Calculated properties

CsRbLi₄Br₆ (C2/m, no. 12)
functional: DFT (r2SCAN)
minimum optical phonon frequency ω_min at the Γ point (imaginary modes negative): -41.57 cm^-1
direction-averaged optical dielectric constant: 2.804
polarization-averaged long-wavelength refractive index: 1.675

Cr₂Ir (Cmcm, no. 63), +1.12% [100]/[010] shear strain
functional: DFT (PBEsol)
minimum optical phonon frequency ω_min at the Γ point (imaginary modes negative): 104.4 cm^-1